Ca2V12As4P3 (P-6); GGA-PBE; mean atomic volume: 15 A^3/atom
Pb2SSe (P4/mmm), +2% uniaxial strain along [001]; TPSS (remark: without LO-TO splitting); highest phonon wavenumber at q = 0 (without LO–TO splitting): 87 cm^-1